Simulation summary

At the r2SCAN meta-GGA level, Ba3Ga2O6 [C2/c] shows a density of 5.82 g/cm³, an energy above competing phases of 28 meV/atom and a cohesive energy of 5.21 eV/atom.
At the r2SCAN meta-GGA level, the (101) facet of Hf-Pd-In compound HfPd4In3 [I4/mmm, no. 139] shows a surface energy of 1.2 J/m².